compound & case & method & remark & result \\
\hline
amorphous HfO2 surface with an OH density of 6.7 nm⁻² & tricarbonyl(trimethylenemethane)ruthenium adsorbed on a full inhibitor layer of butanethiol (bound by BuSH + OH* → C4H9S* + H2O; 3.3 per nm²), less one molecule per cell,, 1.19 nm² cell & transition-state theory on r2SCAN+rVV10 & not checked against measurements; one patch of a glass that a learned potential made; with estimated vibrations & lg(A/s⁻¹) for desorption of the undissociated molecule, T = 250 °C 17.6 \\
clean Mo(110) surface & H2 adsorbed on a full inhibitor layer of hexanethiol (bound by HexSH → C6H13* + S* + ½ H2; 2.6 per nm²), 1.54 nm² cell & transition-state theory on r2SCAN+rVV10 & this method missed its lab check on layers' densities and losses & lg(A/s⁻¹) for desorption of the undissociated molecule, T = 250 °C 12.3; 150 °C rate constant for desorption as the intact molecule, as log10(k/s⁻¹) 12.6; 250 °C rate constant for desorption as the intact molecule, as log10(k/s⁻¹) 12.6; 350 °C rate constant for desorption as the intact molecule, as log10(k/s⁻¹) 12.6; 450 °C rate constant for desorption as the intact molecule, as log10(k/s⁻¹) 12.5 \\
amorphous SiO2 with 4.1 OH per nm², carrying the product of O-H* + Mo(PhEt)2 → O-Mo(PhEt)(PhEt·H)* & H2 adsorbed, 1.45 nm² cell & transition-state theory on r2SCAN+rVV10 & not checked against measurements; one patch of a glass that a learned potential made; the precursor's own reaction is doubtful; the slab has a lower form & lg(A/s⁻¹) for desorption of the undissociated molecule, T = 250 °C 12.8; 250 °C rate constant for desorption as the intact molecule, as log10(k/s⁻¹) 13.0; 350 °C rate constant for desorption as the intact molecule, as log10(k/s⁻¹) 12.9; 450 °C rate constant for desorption as the intact molecule, as log10(k/s⁻¹) 12.9 \\
Cu2O(100) surface bearing 5.6 bridging OH groups per nm², representing the native oxide of copper & H2 adsorbed on a full inhibitor layer of ethanol (bound by EtOH + OH* → C2H5O* + H2O; 5.6 per nm²), 1.43 nm² cell & transition-state theory on r2SCAN+rVV10 & this method missed its lab check on layers' densities and losses & lg(A/s⁻¹) for desorption of the undissociated molecule, T = 250 °C 11.6; 150 °C rate constant for desorption as the intact molecule, as log10(k/s⁻¹) 12.2; 250 °C rate constant for desorption as the intact molecule, as log10(k/s⁻¹) 12.1; 350 °C rate constant for desorption as the intact molecule, as log10(k/s⁻¹) 12.0; 450 °C rate constant for desorption as the intact molecule, as log10(k/s⁻¹) 11.9 \\
amorphous Si3N4 with 4.3 NH2 and 4.3 NH per nm² & H2 adsorbed on a full inhibitor layer of benzenethiol (bound by PhSH + NH2* → C6H5S* + NH3; 3.4 per nm²), 1.16 nm² cell & transition-state theory on r2SCAN+rVV10 & this method missed its lab check on layers' densities and losses; one patch of a glass that a learned potential made; the slab has a lower form & lg(A/s⁻¹) for desorption of the undissociated molecule, T = 250 °C 12.7; 250 °C rate constant for desorption as the intact molecule, as log10(k/s⁻¹) 12.9; 350 °C rate constant for desorption as the intact molecule, as log10(k/s⁻¹) 12.9; 450 °C rate constant for desorption as the intact molecule, as log10(k/s⁻¹) 12.8 \\
amorphous TiO2 (4.1 OH/nm²) after the reaction O-H* + Ru(PhEt)(Et-chd) → O-Ru(PhEt)(Et-chd·H)* & H2 adsorbed, 1.46 nm² cell & transition-state theory on r2SCAN+rVV10 & not checked against measurements; one patch of a glass that a learned potential made; the precursor's own reaction is doubtful & lg(A/s⁻¹) for desorption of the undissociated molecule, T = 250 °C 12.6; 150 °C rate constant for desorption as the intact molecule, as log10(k/s⁻¹) 12.6; 250 °C rate constant for desorption as the intact molecule, as log10(k/s⁻¹) 12.6; 350 °C rate constant for desorption as the intact molecule, as log10(k/s⁻¹) 12.6; 450 °C rate constant for desorption as the intact molecule, as log10(k/s⁻¹) 12.6 \\
amorphous Ta2O5 surface with an OH density of 4.7 nm⁻² & MoCl5 adsorbed on a full inhibitor layer of bis(dimethylamino)dimethylsilane (bound by SiMe2(NMe2)2 + H* → SiC4H12N* + C2H7N; 3.1 per nm²), 1.27 nm² cell & transition-state theory on r2SCAN+rVV10 & not checked against measurements; one patch of a glass that a learned potential made; the adsorbed precursor is ionized, so this holds only at about one per cell; the slab has a lower form; with estimated vibrations & lg(A/s⁻¹) for desorption of the undissociated molecule, T = 400 °C 16.5 \\